BeZnSi2As4 (I-42m)
functional: DFT-r2SCAN
heat of formation: -0.3 eV/atom

BiRhTe(0001) surface (P3m1)
functional: r2SCAN+D4
surface energy γ: 0.4 J/m²